Simulation summary

rev-vdW-DF2 predicts that the I-transfer step from adsorbed MoOI3 to the Mo(110) surface, MoOI3* → MoOI2* + I* (remark: the barrier may be too low, as DFT didn't follow the whole path) has a Mo-I bond length in the transition state (breaking bond) of 3.12 Å, an imaginary frequency of the transition state (magnitude, rigid slab) of 32 cm-1, a net Bader charge on the adsorbate in the activated complex of -1.76 e and a zero-point energy correction to the forward activation energy of 0.00 eV. rev-vdW-DF2 predicts that the dissociation of adsorbed MoI3 into adsorbed MoI2 and I on Mo/Si-terminated tetragonal MoSi2(110) (remark: the saddle has no imaginary mode on a rigid slab) has a Mo-I bond length in the transition state (breaking bond) of 5.69 Å, a net Bader charge on the adsorbate in the activated complex of -0.87 e and a zero-point energy correction to the forward activation energy of -0.01 eV.